First-principles data

## ordered PbZr<sub>0.5</sub>Ti<sub>0.5</sub>O<sub>3</sub> (space group Pmm2)
GGA-PBEsol results
calculated smallest direct gap: 2.350 eV

## PbAl<sub>2</sub>ZrO<sub>6</sub> (space group Imm2), -1.5% biaxial strain in the (010) plane
PW91 results
calculated smallest direct gap: 3.224 eV

## CsI (space group Fm-3m), +1% biaxial strain in the (111) plane
GW (G0W0 from PBE) results
calculated smallest direct gap: 5.954 eV
experiment: CsI (B2 (CsCl type), Pm-3m): band gap 6.4 eV (at zero pressure)

## GeSiO4 (space group I41md), -1% uniaxial strain along [110]
HSE06@PBE results
calculated smallest direct gap: 5.042 eV